Calculated properties

When Ag substituting for Sn in KSn2I5 (Fmmm) (1 in 8) is calculated with PBEsol, the energy of substitution is 1.69 eV. When a neutral Nb vacancy (site 5 of 7) in TaNb15 (Cmmm) (32-atom cell, Nb-rich) is calculated with MACE-MPA-0 (machine-learned potential) (remark: doubtful: it relaxed to a cell whose proportions differ from the given one's by over 8%), the formation enthalpy is 2.69 eV. We ran v2-sregTM on trigonal discandium carbide (Sc2C) (P-3m1) and found that its DOS near E_F (about ±0.4 eV) is 0.792 states/eV per atom. We ran PET-OMat-S (machine-learned potential) on a neutral In-on-Pd antisite (site 1 of 6) in Pd15AuIn4 (P4/mmm) (40-atom cell, from the pure elements) and found that its formation enthalpy is -1.50 eV.